First-principles data

Within HSE06+D3(BJ), interstitial H near the interface of h-BN on monolayer WSe2 (3.3 Å into the h-BN from interface 2, bonded to 1 N at charge +1, bonded to 2 B at charge -1) (remark: one site in one model; shallow levels aren't counted; includes a wider rearrangement of the stack) is found to have a stable charge with the Fermi level at the VBM of monolayer WSe2 of 1 e and a stable charge with the Fermi level at the CBM of monolayer WSe2 of -1 e.